Simulation summary

With r2SCAN, we obtain for FrAl(SO4)2 [P-3] an electron DOS mass m_de of 0.50 m_e, an electron effective density of states (Nc) at room temperature of 8.9e+18 cm^-3, a gap to the next-higher conduction band of 1.73 eV, an effective hole mass of 5.4 m_e, a hole DOS mass m_dh of 8.2 m_e and a valence band effective density of states N_v at room temperature of 5.9e+20 cm^-3.

Calculations on Ag2S [Ama2] with r2SCAN yield an electron m* (∥ b) of 0.43 m_e, an a-axis electron effective mass of 0.47 m_e and an electron m* (∥ c) of 0.47 m_e. In experiments on Ag2S (P21/c), the electron mass is 0.2 m_e (300 K).

Calculations on Nb5Ir4Pt [P4/mmm] with r2SCAN yield a minimum Nb–Ir interatomic distance of 2.78 angstrom and a nearest-neighbour spacing d(Pt–Pt) of 2.85 angstrom.

With r2SCAN, we obtain for Na2Cl3F6 [C2/c] a mean atoms-in-molecules (AIM) basin volume for Na of 8.4 Å^3, a mean atoms-in-molecules (AIM) basin volume for Cl of 22.8 Å^3 and a mean atoms-in-molecules (AIM) basin volume for F of 16.0 Å^3.

Calculations on SrPt2In7 [I4/mmm] with r2SCAN yield a D(E_F) with spin-orbit interaction of 0.47 per eV per atom.

Calculations on Fe4Ir5Zn [P4/mmm] with r2SCAN yield a net magnetization of 0.00 Bohr magnetons per atom.

Calculations on ScNbSi2 [P2/c] with r2SCAN yield a formation energy from the elements of -0.74 eV per atom.

Calculations on FrCu2BrCl2 [P2_1/m] with r2SCAN+rVV10 yield an electric field gradient (EFG) V_zz at francium nuclei of -6.87 ×10²¹ V/m², an asymmetry parameter of the electric field gradient at Fr of 0.46, an electric field gradient (EFG) V_zz at copper nuclei of -3.82 ×10²¹ V/m², an asymmetry parameter of the electric field gradient at Cu of 0.86, a Cu NQCC (absolute value) of 20.3 MHz and a frequency of the uppermost Cu NQR line of 11.3 MHz.